Task: estimate the r²SCAN result for monoclinic Pd₂TiO₆ in P2₁/m.
Answer: density 5.66 g/cm3 and E_coh 4.70 eV per atom